Simulation summary

hexagonal La2O3, clean (0001) surface, ordered monolayer of the carboxylic acid C13H26O2 (R-COOH → RCOO* + H*, R = dodecyl, H* on a surface anion); optB88-vdW on rev-vdW-DF2 geometries (remark: this kind of calculation missed its lab check; at one density or more, includes a rearrangement of the surface); optimal packing density among 2.99, 3.74 and 4.99 (lowest energy per molecule) 3.74 molecules/nm²
antiparallel bilayer of CdI2-type ZnCl2 on HfS2 with AbC AcB stacking, anion positions in capital letters, lowest plane first, strained to remove the lattice mismatch; rev-vdW-DF2 (remark: not checked against measurements); spacing of the atomic planes bounding the van der Waals gap 3.028 Å; electrostatic potential offset between vacuum plateaus (top minus bottom) 87.9 mV; interlayer shear mode frequency in the rigid-layer approximation 17.0 cm^-1; interlayer breathing frequency ωLB in the rigid-layer model 35.1 cm^-1
a shorted capacitor of polar (Pca21) HfO2 (001) between Mo(110) electrodes, 8 cation planes thick, bcc Mo strained to fit the film, abrupt single-domain model, polarization counted from cubic fluorite, with 1/2 N added for each outermost cation at its top interface; PBEsol with a finer k-mesh on r2SCAN+rVV10 geometries (remark: not checked against measurements); Eup − E_down per unit area -0.12 J/m²
adsorbate-free Rh(111) surface, ordered monolayer of the amine C12H27N (R-NH2 → RNH2*, R = dodecyl); optB88-vdW on rev-vdW-DF2 geometries (remark: this kind of calculation missed its lab check); optimal packing density among 4.02, 4.6 and 5.36 (lowest energy per molecule) 4.02 molecules/nm²